Within transition-state theory on r2SCAN+rVV10, the reaction Ga-O + NH3 → Ga-NH2 + H-O of one molecule with one Ga-O bond in Ga2O3 glass (single site chosen for a low-energy TS and product: bond length 1.79 Å, Ga under attack bound to 4 O, departing O bound to 2 Ga with a bond angle of 103°) (remark: not checked against measurements; a learned potential made the glass; other bonds change too; the search is unsure in glasses with a metal; rough, as the saddle's unstable mode wasn't resolved; the attacked bond doesn't fully break; no tunnelling or back reaction) is found to have a log₁₀ k (k in s⁻¹, from the reactant complex, 400 °C) of 7.1 and a log₁₀ k (k in s⁻¹, from the reactant complex, 900 °C) of 9.8.
Within RPBE + harmonic transition-state theory on rescaled rev-vdW-DF2 geometries and vibrations, outward diffusion of F at the Pd(111) surface (the most weakly bound atom of an adsorbed layer of 5.0 F atoms/nm² (3 per cell), with the others left on the surface, from its most stable site 2.15 to 4.3 Å deep to that on the surface) (remark: not checked against measurements; a host atom moved far off its site; the saddle leads to a state with a displaced host atom) is found to have a log10 k (k in s⁻¹) at 200 °C of 7.5, a log10 k (k in s⁻¹) at 300 °C of 8.5 and a log10 k (k in s⁻¹) at 400 °C of 9.2.